{"formula": "Co6ZrGe6", "sg": "#191", "case": "+3% biaxial strain in the (0001) plane", "xc": "PBE", "strain perpendicular to the (0001) plane [%]": -1.571}
{"formula": "CuTi", "sg": "#187", "case": "-2.4% biaxial strain in the (0001) plane", "xc": "PBEsol", "strain perpendicular to the (0001) plane [%]": 1.437}
{"formula": "InCu2ScO4", "sg": "#164", "case": "-3% biaxial strain in the (0001) plane", "xc": "r2SCAN", "strain perpendicular to the (0001) plane [%]": 1.734}
{"formula": "Zn3GeO4", "sg": "#160", "case": "+1% biaxial strain in the (0001) plane", "xc": "rev-vdW-DF2", "strain perpendicular to the (0001) plane [%]": -0.821}